First-principles data

## antimonselite (antimony(III) selenide), H interstitial
r2SCAN+rVV10 results
Bader charge of the H atom in charge state +1: -0.03 e
Bader charge of the H atom in charge state -1: -0.35 e